DFT results

hybrid DFT (HSE06) predicts that Mg4P2Te [I-4m2] has a magnetization M of 0.00 μB/atom.
r2SCAN+rVV10 gives Tl4PbTe3 [I4/mcm] a magnetization M of 0.00 μB/atom.
DFT (r2SCAN) predicts that CaIrO3-type NaNiF3 has a magnetization M of 0.00 μB/atom. In the lab, NaNiF3 (phase not stated) shows a saturation moment per atom of 0.0118 μB (in a saturating field, 77 K, weak ferromagnetic moment of canted antiferromagnet).
DFT (r2SCAN) gives CuScCl4 [Cmcm] a magnetization M of 0.00 μB/atom.
r2SCAN+rVV10 gives Ni6Se5F [Cmm2] a magnetization M of 0.00 μB/atom.
DFT (r2SCAN) gives Li2Fe5S8 [P1] a magnetization M of 0.27 μB/atom.
DFT (r2SCAN) predicts that MnNi3 [P6_3/mmc] has a magnetization M of 1.37 μB/atom. Experiment gives MnNi3 (Pm-3m) a saturation moment per atom of 1.015 μB (ordered, annealed 3 weeks at 470 C, extrapolated to infinite field and 0 K, specific magnetization).
DFT (r2SCAN) predicts that Pr5Si3O12N [Pm] (remark: 4f moments left out) has a magnetization M of 0.00 μB/atom.
DFT (r2SCAN) predicts that LiGe2BN4 [Pc] has a magnetization M of 0.00 μB/atom.
DFT (r2SCAN) predicts that Li2Ir [P6_3/mmc] has a magnetization M of 0.00 μB/atom.
r2SCAN+U predicts that MnRuF8 [C222_1] (remark: the magnetic order is undecided) has a magnetization M of 0.10 μB/atom.
r2SCAN+U gives LiCrV6O8 [C2/m] a magnetization M of 0.00 μB/atom.
r2SCAN+U+rVV10 gives CsW2Mo2Cl13 [C2] a magnetization M of 0.00 μB/atom.
r2SCAN+rVV10 gives RbAsCl6 [R-3m] a magnetization M of 0.00 μB/atom.
r2SCAN+U+rVV10 predicts that NiCl2 [Imm2] has a magnetization M of 0.00 μB/atom.
DFT-PBE predicts that AgHgSBr [Pmma] has a magnetization M of 0.00 μB/atom.
DFT (r2SCAN) gives NbTcSi [P-62m] a magnetization M of 0.00 μB/atom.
DFT (r2SCAN) gives PdPb7Bi2 [I4/m] a magnetization M of 0.00 μB/atom.
DFT (r2SCAN) predicts that Nb4Au [Fmmm] has a magnetization M of 0.00 μB/atom.
DFT (r2SCAN) gives MnFeO3 [P1] a magnetization M of 0.30 μB/atom.
r2SCAN+rVV10 gives CuNbI6 [P1] a magnetization M of 0.00 μB/atom.
DFT (r2SCAN) predicts that MgMoBe4 [F-43m] has a magnetization M of 0.00 μB/atom.
DFT (r2SCAN) gives BaPd2SnAs [I4/mmm] a magnetization M of 0.00 μB/atom.
r2SCAN+rVV10 predicts that Pb2Au4SeS3 [C2] has a magnetization M of 0.00 μB/atom.